r2SCAN meta-GGA run on PdB2O4 in I-42d finished: stiffness coefficient c11 = 421 GPa, stiffness coefficient c12 = 108 GPa, stiffness coefficient c13 = 108 GPa, stiffness coefficient c33 = 363 GPa, stiffness coefficient c44 = 112 GPa, stiffness coefficient c66 = 87.8 GPa
r2SCAN meta-GGA run on Ta3Sb(PO4)6 in R3 finished: stiffness coefficient c11 = 100 GPa, stiffness coefficient c12 = 38.0 GPa, stiffness coefficient c13 = 40.2 GPa, stiffness coefficient c33 = 70.2 GPa, stiffness coefficient c44 = 47.2 GPa, stiffness coefficient c14 = -16.7 GPa
r2SCAN meta-GGA run on lanthanum copper oxide LaCuO3 in Ama2 finished: stiffness coefficient c11 = 294 GPa, stiffness coefficient c12 = 78.5 GPa, stiffness coefficient c13 = 91.6 GPa, stiffness coefficient c22 = 205 GPa, stiffness coefficient c23 = 85.9 GPa, stiffness coefficient c33 = 159 GPa
r2SCAN meta-GGA run on CuAlGeS4 in I-4 finished: stiffness coefficient c16 = -0.5 GPa
r2SCAN+rVV10 and r2SCAN run on Cu2MgSiTe4 in I-42m finished: stiffness coefficient c11 = 75.2 GPa, stiffness coefficient c12 = 47.1 GPa, stiffness coefficient c13 = 45.2 GPa, stiffness coefficient c33 = 71.2 GPa, stiffness coefficient c44 = 30.5 GPa, stiffness coefficient c66 = 31.4 GPa
r2SCAN meta-GGA run on Mg2(AsO4)F in Cc finished: stiffness coefficient c44 = 59.0 GPa, stiffness coefficient c55 = 58.9 GPa, stiffness coefficient c66 = 43.6 GPa, stiffness coefficient c15 = 3.8 GPa, stiffness coefficient c25 = 4.7 GPa, stiffness coefficient c35 = 15.6 GPa
r2SCAN+rVV10 and r2SCAN run on barium calcium zinc arsenide BaCaZnAs2 in Cmc2_1 finished: stiffness coefficient c11 = 110 GPa, stiffness coefficient c12 = 39.8 GPa, stiffness coefficient c13 = 25.5 GPa, stiffness coefficient c22 = 93.4 GPa, stiffness coefficient c23 = 30.4 GPa, stiffness coefficient c33 = 66.5 GPa
r2SCAN meta-GGA run on GaAl(PO4)2 in C2 finished: stiffness coefficient c11 = 40.6 GPa, stiffness coefficient c12 = 9.5 GPa, stiffness coefficient c13 = 1.3 GPa, stiffness coefficient c22 = 38.5 GPa, stiffness coefficient c23 = 0.8 GPa, stiffness coefficient c33 = 37.3 GPa
r2SCAN+U and HSE06 run on Mg2Co3O8 in P63mc finished: stiffness coefficient c11 = 320 GPa, stiffness coefficient c12 = 130 GPa, stiffness coefficient c13 = 105 GPa, stiffness coefficient c33 = 209 GPa, stiffness coefficient c44 = 53.4 GPa
r2SCAN and HSE06 run on europium gallium oxide Eu3GaO6 in Cmc2_1 finished: stiffness coefficient c44 = 54.9 GPa, stiffness coefficient c55 = 48.8 GPa, stiffness coefficient c66 = 44.6 GPa
r2SCAN meta-GGA run on intermetallic Nb2RuPdSn2 in I-42d finished: stiffness coefficient c11 = 240 GPa, stiffness coefficient c12 = 121 GPa, stiffness coefficient c13 = 121 GPa, stiffness coefficient c33 = 244 GPa, stiffness coefficient c44 = 69.3 GPa, stiffness coefficient c66 = 67.1 GPa
r2SCAN meta-GGA run on Na3POS3 in Cmc21 finished: stiffness coefficient c11 = 57.2 GPa, stiffness coefficient c12 = 14.7 GPa, stiffness coefficient c13 = 19.3 GPa, stiffness coefficient c22 = 55.4 GPa, stiffness coefficient c23 = 16.8 GPa, stiffness coefficient c33 = 56.1 GPa